Si, platinum substitutional complexed with a lithium interstitial, charge 0, spin 1/2, about C1 symmetry, nucleus: Pt with 4 Si at 2.34 to 2.36 Å and 1 Li at 2.50 Å, part of the defect and with the most spin by DD-PBE0 on HSE06 geometries (remark: transition-metal guests' couplings missed their lab check; the ground state is unsure; the orbital term is left out, and may be large) => b(¹⁹⁵Pt) (A∥ = a_iso + 2b) 235 MHz